Simulation summary

CsAlSiO4 (Pnc2) was studied in SevenNet-l3i5 (machine-learned potential), where its Hill-averaged shear modulus GH equals 29.89 GPa, its E_Hill equals 76.11 GPa, its ω_max(Γ) of the simulation cell equals 1122 cm^-1, its energy relative to the ordered Pna21 structure equals 88.14 meV/atom, its ν_VRH equals 0.273 and its longitudinal wave velocity of the polycrystalline aggregate equals 5.240 km s⁻¹.

Ag3Fe2VO6 (C2/m) was studied in PBE+U, where its volume per atom equals 12.9 A^3/atom.

Within PBEsol+U, normal spinel MnGa2O4 is found to have a largest on-site spin moment of 4.659 μ_B. When MnGa2O4 (Fd-3m) is measured, the ordered moment is 3.6 μB (spinel, for Mn, Mn2+ on tetrahedral A sites, neutron diffraction).

Within r2SCAN, HfSi2 (Fm-3m) is found to have a DOS within ~0.2 eV of EF of 0.750 states/eV per atom, a ⟨vF⟩ of 5.423 10⁵ m/s and a total-energy difference E − E_Fddd of 772.4 meV/atom.

Within PBE, LiF (uniaxial [001] strain of -0.5%) is found to have a static k value of 10.2. Experimentally, unstrained LiF (NaCl structure, Fm-3m) has a static permittivity of 9.27.

Cd4SeSTe2 (P2/m) was studied in PBEsol, where its calculated Eg equals 0.00 eV.

A sheet of BiSb3Te6 was studied in PBE, where its CBM depth below vacuum equals 4.40 eV.

In4GaN3As2 (R3m) (at 20 GPa) was studied in PBE, where its theoretical density equals 7.521 g/cc, its avg. NN distance rNN equals 2.186 Å, its minimum first-shell distance around In equals 2.059 Å, its d_max from In to its first coordination shell equals 2.858 Å and its relative change in volume ΔV/V0 equals -19.91 %.